Simulation summary

- amorphous Ga-Zn oxide (Ga:Zn = 1:2), O atom (bonded to 2 Ga and 1 Zn at 1.89 to 1.92 Å), defect-free, quenched sample 1: DFT-r2SCAN (remark: such values missed their lab check; a learned potential made the glass) nuclear quadrupole coupling constant C_Q of ¹⁷O -3.31 MHz, quadrupole asymmetry parameter η 0.76
- In(OH)⁻ formation by gas-phase elimination of atomic O from InO(OH)⁻: ωB97M-V//ωB97X-D3(BJ) (remark: not checked against measurements) energy of dissociation at 0 K 3.81 eV
- Cu (space group Fm-3m, No. 225), under equibiaxial tensile strain in the (100) plane, relaxed along the normal: RPBE (remark: not checked against measurements) theoretical biaxial strength at the first true-stress peak 2.94 GPa, biaxial ε_eng at σ_peak 5 %
- amorphous Ga2O3 containing an O_i defect, at a site where it relaxes in charge state 0 to a peroxide ion, with O–Ga bonds of 1.86 and 2.16 Å on one O and 1.90 and 2.16 Å on the other: HISS (remark: a learned potential made the glass; not checked against measurements, and a related check on crystals missed; one site in one model) (0/−2) charge transition level below the CBM 1.69 eV, (0/−2) charge transition level above the VBM 3.03 eV